Al
functional: DFT-PBEsol
density: 2.761 g/cm³
mean distance to the nearest neighbour: 2.842 Å
lattice constant a: 4.019 Å
mean distance from the Al site to its 12 nearest neighbours: 2.842 Å
experiment: density 2.699 g/cm³ (nominal density), a = 4.05 Å (fcc, 298 K, X-ray diffraction)

Ni3CoSi8 (P4/mmm, no. 123), +2.25% [110]/[001] shear strain
functional: DFT-PBEsol
density of states within about 0.4 eV of the Fermi level: 0.183 states/eV per atom
energy relative to the unstrained cell: 2.189 meV/atom
shear stress: 2.447 GPa